DFT results

Task: estimate the r²SCAN+rVV10 result for trigonal KLiPbCl6 (space group P312).
Answer: shortest Li–Cl bond length 2.55 Å, shortest Pb–Cl bond length 2.55 Å and shortest K–Cl bond length 3.08 Å

Task: estimate the r2SCAN meta-GGA result for tetragonal Mg2Pt9Sn (space group P4/mmm).
Answer: shortest Mg–Pt bond length 2.77 Å, minimum Pt–Pt interatomic distance 2.77 Å and shortest Pt–Sn bond length 2.80 Å

Q: What does r2SCAN meta-GGA give for SrCd3(CO3)4 (space group R32)?
A: The shortest C–O bond length is 1.28 Å, the shortest Cd–O bond length is 2.24 Å and the shortest Sr–O bond length is 2.52 Å.

Task: estimate the r2SCAN meta-GGA result for tetragonal Ba2MgAu4In3 (space group P-4m2).
Answer: shortest Au–In bond length 2.76 Å, shortest Mg–Au bond length 2.79 Å and shortest Ba–Au bond length 3.58 Å